Calculated properties

Compound; System; Method; Remark; Energy of adsorption before reaction, with negative values for bound states [eV]; E_rxn (separated products vs. separated reactants) [eV]; Energy of reaction from isolated reactants to adsorbed products, before any product desorbs [eV]; Desorption energy of the gas-phase product [eV]
SiO2(0001) face of α-quartz with a geminal silanol density of 9.7 per nm²; "reaction O-H* + Si2Cl6 → O-Si(SiCl3)Cl2* + HCl (first ligand exchange; SiCl3 = trichlorosilyl), in-plane supercell area 1.44 nm²"; ωB97M-V//r²SCAN+rVV10 with a CCSD(T) cluster correction; not checked against measurements; -0.59; -0.32; -0.62; 0.30